First-principles data

formula & case & theory & remark & result \\
\hline
(0001) face of hexagonal-phase La$_2$O$_3$ after hydroxylation, with OH at an areal density of 10.0 nm⁻² & O atom (in C4H13N2OZr; bonded to H and Zr; accepting an H bond from O) of the adsorbed product of the step O-Zr(NMe2)3* + H2O → O-Zr(NMe2)2(OH)* + HNMe2 (earlier: Zr(NMe2)4 binds at O-H and loses NMe2 as HNMe2), coverage 0.83 per nm² & HSE06 ΔSCF on r2SCAN+rVV10 geometries & not checked against measurements; one of several forms of this termination; the surface is metastable, as it has a lower form; the product may have lower forms; a little less sure, as it converged slowly & oxygen 1s core-electron binding energy shift (ΔCEBE) from O bonded to 2 H in gaseous H$_2$O -5.65 eV \\
a-SiO$_2$/a-InGaZnO$_4$ stack (model 2) & O atom (bonded to 2 Si at 1.60 to 1.62 Å with an angle of 131°; 2.3 Å from the defect's centre; 3.8 Å into the amorphous SiO2 from the interface) at an O vacancy with added 2 F (charge 0; 5.3 Å into the amorphous SiO2 from the interface) in a stack & HSE06 ΔSCF & atoms' shifts narrowly missed their lab check; one small model of the interface; includes this model's interface dipole & O 1s binding energy shift relative to the average inside the defect-free amorphous InGaZnO$_4$ 2.15 eV \\
Si$_{0.5}$Ge$_{0.5}$(100)-p(2×2) (clean, asymmetric-dimer model) & O atom (bonded to 2 Si of the surface) of adsorbed atomic O, coverage 0.82 per nm² & HSE06 ΔSCF on r2SCAN+rVV10 geometries & not checked against measurements; one random arrangement of the alloy; a bond of the surface opens & oxygen 1s core-electron binding energy shift (ΔCEBE) from O bonded to 2 H in gaseous H$_2$O -3.90 eV \\
non-crystalline In–Ga–Zn oxide with [In]:[Ga]:[Zn] = 2:3:1 & O atom (neighbours Ga at 1.80 Å (which has 4 O), In at 2.14 Å (6 O), In at 2.14 Å (6 O)), defect-free, quenched sample 6 & r2SCAN ΔSCF & not checked against measurements; a learned potential made the glass & core-electron binding energy shift ΔCEBE of O 1s from the O mean in the defect-free film -0.24 eV \\
amorphous In-Ga-O with In:Ga = 2:1 & O atom (neighbours In at 2.19 Å (which has 6 O), In at 2.20 Å (5 O), In at 2.25 Å (6 O), In at 2.30 Å (6 O); 2.02 Å from the defect) at an O vacancy (charge +2; the missing O was bonded to 2 In and 2 Ga; nearest metals Ga at 2.3 Å, Ga at 2.3 Å, In at 2.4 Å, In at 2.4 Å and In at 3.6 Å) & HSE06 ΔSCF on r2SCAN geometries & not checked against measurements; a learned potential made the glass; without the cell's charged background, about 0.2 eV higher per unit of positive charge & core-electron binding energy shift ΔCEBE of O 1s from the O mean in the defect-free film 0.00 eV \\
amorphous Ga-Zn-O with Ga:Zn = 5:1 & O atom (neighbours Ga at 1.94 Å (which has 3 O), Zn at 2.01 Å (4 O), Ga at 2.03 Å (4 O), Ga at 2.05 Å (5 O); 2.3 Å from the defect) at an O vacancy (charge 0; the missing O was bonded to 3 Ga; nearest metals Ga at 1.5 Å, Ga at 1.6 Å, Ga at 2.1 Å, Ga at 3.6 Å and Ga at 3.7 Å) & r2SCAN ΔSCF & not checked against measurements; a learned potential made the glass & core-electron binding energy shift ΔCEBE of O 1s from the O mean in the defect-free film -0.07 eV \\
amorphous Al$_2$O$_3$/amorphous InGaZnO$_4$ heterostructure & O atom (bonded to 1 H at 0.97 Å, 1 Ga at 2.08 Å, 1 Zn at 2.23 Å and 1 In at 2.26 Å; bonded to the added H; 0.9 Å into the amorphous InGaZnO4 from the interface) at an O vacancy with added H and F (charge +2; 0.6 Å into the amorphous InGaZnO4 from the interface) in a stack & HSE06 ΔSCF & atoms' shifts narrowly missed their lab check; one small model of the interface; includes a wider rearrangement of the stack; an unsure alignment & defect-induced shift in the O 1s binding energy of the same atom 2.33 eV \\
Hf0.5Zr0.5O2/SiO2 on Si(001) & O atom (bonded to 1 Zr at 2.07 Å and 2 Hf at 2.17 to 2.19 Å; 4.1 Å from the defect's centre; 4.3 Å into the amorphous Hf0.5Zr0.5O2 from the SiO2/Hf0.5Zr0.5O2 interface nearest the channel's upper face) at interstitial H (charge -1; 4.7 Å into the amorphous Hf0.5Zr0.5O2 from the SiO2/Hf0.5Zr0.5O2 interface nearest the channel's lower face) in a stack & r2SCAN ΔSCF on HSE06 geometries & atoms' shifts narrowly missed their lab check; one small model of the interface; without the defect, a final state kept from drawing electrons into an empty level & defect-induced shift in the O 1s binding energy of the same atom -0.14 eV \\
alpha-Al$_2$O$_3$ & pair made of a Ge dopant on an Al site and a La dopant on an Al site, charge +1, atom: O with 2 Al at 1.85 to 1.90 Å, 1 Ge at 1.93 Å and 1 La at 2.53 Å, 1.9 Å from the defect & PBEsol ΔSCF on r2SCAN geometries & such values missed their lab check & ΔBE(O 1s) vs. defect-free bulk 0.21 eV \\
amorphous ZrO$_2$/amorphous Al$_2$O$_3$ heterostructure & O atom (bonded to 3 Zr at 2.00 to 2.21 Å; 4.8 Å from the defect's centre; 2.4 Å into the amorphous ZrO2 from the interface) at interstitial H (charge -1; 4.0 Å into the amorphous ZrO2 from the interface) in a stack & r2SCAN ΔSCF on HSE06 geometries & atoms' shifts narrowly missed their lab check; one small model of the interface; includes a wider rearrangement of the stack & defect-induced shift in the O 1s binding energy of the same atom -0.48 eV \\
HfO$_2$/SiO$_2$ gate stack on Si$_{0.75}$Ge$_{0.25}$(001) biaxially strained to Si & O atom (bonded to 1 Si at 1.62 Å and 1 Al at 1.69 Å with an angle of 133°; bonded to the added Al; 0.1 Å into the amorphous SiO2 from the Si0.75Ge0.25/SiO2 interface at the channel's lower face) at a Si dangling bond (backed by two Ge and one O) with Al in place of the Si (charge 0; 0.7 Å into the Si0.75Ge0.25 from the Si0.75Ge0.25/SiO2 interface at the channel's lower face) in a stack & PBEsol ΔSCF on HSE06 geometries & atoms' shifts narrowly missed their lab check; one small model of the interface; the alloy is an ordered stand-in & ΔBE of O 1s (reference: mean line inside the a-SiO$_2$ on top of the channel, defect absent) -1.73 eV; initial-state effect on the O 1s core-level shift relative to the mean O 1s line of pristine amorphous SiO$_2$ on the channel's upper face -0.64 eV; ΔE$_{FS}$(O 1s) relative to the mean line in defect-free amorphous SiO$_2$ on the channel's upper face -1.09 eV \\
fluorinated monoclinic HfO2(-111), with 18.3 F per nm² & O atom (bonded to C; one of 5 alike) of intact adsorbed dicobalt hexacarbonyl tert-butylacetylene, coverage 0.76 per nm² & HSE06 ΔSCF on r2SCAN+rVV10 geometries & not checked against measurements; the surface is metastable, as it has a lower form; a bond of the surface opens; less sure, as electrons probably drifted into a level that the hole pulls down & core-level O 1s binding-energy shift (relative to O bonded to C in gaseous CCTBA) -0.06 eV \\
amorphous In-Zn oxide (In:Zn = 5:1) & O atom (of those within 4 Å) whose 1s level changes most at an O vacancy holding one H (charge -1; with two electrons trapped on metals) & HSE06 ΔSCF on r2SCAN geometries & not checked against measurements; a learned potential made the glass; without the cell's charged background, about 0.2 eV higher per unit of positive charge; most sites may ionize in a larger cell; some sites aren't minima in HSE06; most sites are probably less stable than at charge +1 & O 1s core-level shift (CLS) averaged over 13 sites and referenced to the mean O binding energy in the defect-free film -0.36 eV; lowest of 13 site-resolved oxygen 1s binding-energy shifts, with the oxygen mean in the defect-free film taken as zero -1.00 eV; E$_b$(O 1s, highest of 13 sites) − E$_b$(O 1s, defect-free film mean) 0.12 eV; O 1s core-level shift (CLS) averaged over the 4 sites with 3 In as bonded neighbours and referenced to the mean O binding energy in the defect-free film -0.50 eV; O 1s core-level shift (CLS) averaged over the 7 sites with 4 In as bonded neighbours and referenced to the mean O binding energy in the defect-free film -0.19 eV \\
non-crystalline SiO$_2$ on the ($\bar{2}$01) plane of beta-phase Ga$_2$O$_3$ & O atom (bonded to 1 H at 0.96 Å and 3 Ga at 1.98 to 2.14 Å; bonded to the added H; 1.3 Å into the β-Ga2O3 from the interface) at interstitial H (charge +1; 0.3 Å into the β-Ga2O3 from the interface) in a stack & HSE06 ΔSCF & atoms' shifts narrowly missed their lab check; one small model of the interface; a lower structure may be missing & defect-induced shift in the O 1s binding energy of the same atom 3.19 eV \\
amorphous In-Ga-O with In:Ga = 1:1 & O atom (of a hydroxyl; neighbours Ga at 1.95 Å (which has 5 O), In at 2.16 Å (5 O); H at 0.975 Å; 0.98 Å from the defect) at interstitial H (charge +1; as a hydroxyl; nearest metals Ga at 2.4 Å, Ga at 2.4 Å, In at 2.8 Å, In at 2.9 Å and Ga at 3.0 Å) & LAK ΔSCF on r2SCAN geometries & a learned potential made the glass; includes a lasting rearrangement of the glass; without the cell's charged background, about 0.2 eV higher per unit of positive charge & core-electron binding energy shift ΔCEBE of O 1s from the O mean in the defect-free film 1.31 eV \\
monoclinic HfO2(010) between TiN(001) electrodes with 7.5 more O per nm² & O atom (bonded to 2 Ti at 1.92 to 2.11 Å and 1 Hf at 2.07 Å; 2.9 Å from the defect's centre; 1.8 Å into the monoclinic HfO2(010) from the electrode's outer plane) at N on O's site (1.5 Å into the monoclinic HfO2(010) from the electrode's outer plane) in a stack & LAK ΔSCF on r2SCAN geometries & atoms' shifts narrowly missed their lab check; one small model of the interface; includes a wider rearrangement of the stack; the shift's zero is unsure by a few tenths of an eV & O 1s core-level binding-energy shift ΔE$_B$ from the mean peak position 3 to 5.5 Å from the metal in monoclinic HfO$_2$(010) with the defect absent -1.23 eV \\